r2SCAN+rVV10 predicts that Cs2Au2SnS4 (space group Fddd) has a field gradient Vzz (Cs) of -3.15 ×10²¹ V/m², a field gradient's asymmetry (Cs) of 0.41, a quadrupole coupling size (Cs) of 0.261 MHz, a highest NQR line (Cs) of 0.055 MHz, a field gradient Vzz (Sn) of 6.11 ×10²¹ V/m² and a field gradient's asymmetry (Sn) of 0.37.